Simulation summary

orthorhombic Li2YScTe4 [Imma, No. 74] | WC | calculated band gap 0.58 eV
Rb2PbHfSe4 [P2/m], on the lattice of K2PbHfSe4 | HSE06 hybrid DFT | calculated smallest direct gap 1.274 eV